{"compound": "Nb₂Te", "space_group": "P4/nmm, no. 129", "method": "HSE06+D3(BJ)", "density of states within about 0.2 eV of the Fermi energy [states/eV per atom]": 0.608}